Calculated properties

Formula; Space group; System; Functional; Remark; Energy relative to the P3121 structure [meV/atom]
stishovite (SiO2); -; -; PBEsol+D3(BJ); doubtful: it includes the strain energy of another functional's geometry; -1.07
alpha-B2O3; P3121; started as P31; MACE-MPA-0 (machine-learned potential); -; 0.00
ZrO2; C2/m; -; r2SCAN; -; -311.7
1T-GeS2; -; -; RPA@r2SCAN; -; 34.79